Simulation summary

S_O in α-niobium dioxide in I4₁/a, #88 (16f site, 3-fold Nb coordination, ⟨d⟩ = 2.04 Å) was studied in r2SCAN, where its dNN(S–Nb) at q = 0 equals 2.36 Å and its magnitude of the S displacement from its lattice site for defect charge 0 equals 0.11 Å.